{"formula": "adsorbed CH3C(CH)CH2 on Ru(10-15)", "xc": "optB88-vdW//rev-vdW-DF2", "remark": "the same calculation in rev-vdW-DF2 missed its lab check", "E_f (vs. CH4(g), H2(g)) [eV]": 2.39}